Calculated properties

Within r²SCAN, a near-interface C dangling bond (three C–Si back bonds) in model 2 of polar-face 4H-SiC/SiO$_2$ after F addition (1.0 Å deep in 4H-SiC, interface 2, C-face (000$\bar{1}$) 4H-SiC/SiO$_2$) (remark: one site in one model; the site was built around H, so may be tight; a lower structure may be missing; not checked against measurements) is found to have an energy gained by moving F from an interstitial site 7.2 Å into 4H-SiC to the bound site, E$_F$ at the valence-band edge of 4H-SiC of 3.79 eV, a ΔE$_b$ (positive if bound) with respect to F_i 7.2 Å deep in the 4H-SiC, E$_F$ at midgap(4H-SiC) of 3.46 eV and a F trapping energy relative to the F interstitial 7.2 Å into 4H-SiC (positive = bound), E$_F$ = E$_C$ of 4H-SiC of 0.86 eV.